Calculations on C$_{10}$H$_{14}$O$_2$ in Cc with r2SCAN+rVV10 yield an effective mass of holes at 3° to the bc-plane normal of 3.5 m_e, a hole effective mass along b of 7.3 m_e and a m$_h$* (3° from c) of 24 m_e.